DFT results

hexagonal Ag4PdSr (P-6m2), Ag(Pd)[0], 36-atom supercell, elemental reference states
functional: r²SCAN
defect formation energy: 0.58 eV

HfPd2Si2 (I4/mmm), neutral Si-on-Pd antisite, 25-atom cell, from the pure elements
functional: PET-OMAD-S (machine-learned potential)
defect formation energy: 1.65 eV

triclinic BiSb5Se6Te3 (P1), Sb(Te)[0] (next to 2 Bi and 4 Sb), 30-atom supercell, elemental reference states
functional: rVV10
defect formation energy: 0.98 eV

rhombohedral Sn4AuNi2 (R-3m), Ni(i)[0], 28-atom supercell, elemental reference states
functional: DFT-LDA
remark: doubtful: it includes the strain energy of another functional's geometry
defect formation energy: -0.11 eV

tetragonal Al8NiY2 (P4/mmm), Al(Y)[0], 33-atom supercell, elemental reference states
functional: rMS-RPBEl
remark: doubtful: it includes the strain energy of another functional's geometry
defect formation energy: 2.42 eV

tetragonal Rh9TaSc2 (P4/mmm), Va(Sc)[0], 48-atom supercell, elemental reference states
functional: SevenNet-l3i5 (machine-learned potential)
defect formation energy: 4.12 eV

orthorhombic NbZrSb (Pnma), Va(Sb)[0], 24-atom supercell, elemental reference states
functional: SevenNet-0 (machine-learned potential)
defect formation energy: 2.80 eV

cubic AgIrSc2 (Fm-3m), Va(Ag)[0], 32-atom supercell, elemental reference states
functional: HSE
remark: doubtful: it includes the strain energy of another functional's geometry
defect formation energy: 0.42 eV